Formula & Space group & Method & Remark & Electron band mass [m0] \\
\hline
ZrSi2C3 & Pmm2 & LAK & - & 0.39 \\
MgLaNO & Pmc21 & r²SCAN & - & 0.38 \\
orthorhombic MgHgTe$_{2}$ & Pmn2$_{1}$, no. 31 & GGA-PBEsol & - & 0.04 \\
triclinic ScBi$_{2}$SbS$_{6}$ & P1, no. 1 & GGA-PBEsol & - & 0.55 \\
LuInO2F2 & Pc & GGA-PBEsol & - & 0.35 \\
cubic Rb$_{2}$AuBr & Fm$\bar{3}$m, no. 225 & r²SCAN & - & 0.51 \\
cubic Li$_{6}$PO$_{5}$F & F$\bar{4}$3m, no. 216 & BLYP & - & 0.68 \\
rhombohedral Na$_{2}$ScInCl$_{6}$ & R3, no. 146 & AK13 & doubtful & 5.83 \\